Simulation summary

Crystal	Space group	Case	Theory	Remark	Result	experimental value
SiGe3O8	C2	-	MACE-MPA-0 (machine-learned potential)	-	volume 15.9 A^3/atom	-
Sn₄GeS₃Te₂	R3m, No. 160	(010) surface plane, 8.3 Å thin film	DFT-PBE	-	ionization potential (IP) 4.55 eV	-
zinc-blende tin carbide	-	bismuth on the tin site, 1-in-16 replacement	hybrid DFT (HSE06)	doubtful	net μ_spin per cell 0.496 μ_B; largest on-site spin moment 0.019 μ_B	-
BaSnHf2O6	Amm2	-	DFT-PBE	-	a 8.332 angstrom; lattice parameter b 5.894 angstrom; c 5.984 angstrom; ρ 8.014 g cm⁻³; mean distance to the closest neighbouring atom 2.150 angstrom; mean nearest-neighbor distance dNN(Sn) 2.198 angstrom	-
LiAg₃	I4/mmm, No. 139	(100) surface plane, 8.0 Å thin film	DFT-PBEsol	-	work function φ 3.89 eV	-
Li3Ag	Fm-3m	neutral Ag vacancy, 32-atom cell	DFT (r2SCAN)	-	average nearest-neighbor outward relaxation at the defect site -0.040 angstrom; greatest distance moved by any host atom 0.179 angstrom	-
B2 TiZn	Pm-3m	neutral Zn-on-Ti antisite, 32-atom cell	DFT (r2SCAN)	-	average nearest-neighbor outward relaxation at the defect site -0.041 angstrom; greatest distance moved by any host atom 0.041 angstrom	-
Mg10CdPb	P-62m	-	DFT-PBEsol	-	volume 22.5 A^3/atom	-
CsTlClI	P4mm	neutral Cs-on-Tl antisite, 32-atom cell, from the pure elements	DFT (LDA)	doubtful: it includes the strain energy of another functional's geometry	defect formation enthalpy ΔHf -2.16 eV	-
α-NaFeO2-type SrHfN₂	-	neutral vacant hafnium site, supercell size: 28 atoms	RPBE	doubtful: the moment doesn't fit the electron count, so bands are partly filled on this k-mesh	theoretical widest DOS gap near the Fermi level EF 1.022 eV; theoretical HOMO-LUMO gap 0.000 eV	-
zirconium nitride (ZrN)	P6₃/mmc, No. 194	(101̄0) surface plane, 5.5 Å thin film	DFT-PBE	-	work function φ 3.40 eV	ZrN (Fm-3m): work function = 3.9 eV
Sn2GeSi	R3m	-	DFT-PBE	doubtful	C44 28.23 GPa; Poisson's ratio (Voigt–Reuss–Hill average) 0.245; calculated Vickers hardness (empirical relation) 4.669 GPa; polycrystalline P-wave velocity 4.340 km s⁻¹; speed of sound (shear waves, polycrystal) 2.524 km s⁻¹; elastic Debye temperature θD 271.6 K	-
ilmenite cadmium metastannate	R3̄, No. 148	(112̄0) surface plane, 11.0 Å thin film	DFT (r2SCAN)	-	theoretical smallest valence-to-conduction band gap at the same k-point 1.614 eV	bulk CdSnO3 (ilmenite, R-3): band gap = 3.07 eV
HfTiSn₂S₈	P3m1, No. 156	neutral sulfur antisite on the tin site (site 2 of 2), supercell size: 36 atoms	PBE+D3(BJ)	-	average nearest-neighbor outward relaxation at the defect site -0.114 angstrom; greatest distance moved by any host atom 0.117 angstrom	-
o-hafnium oxide	Pca2₁, No. 29	(100) surface plane, 10.4 Å thin film	HSEsol	-	CBM depth below vacuum 2.72 eV	HfO2 (phase not stated): electron affinity = 2.7 eV
HfTi₂N₃	P3̄m1, No. 164	-	DFT-PBEsol	-	a 3.059 angstrom; c 7.420 angstrom	-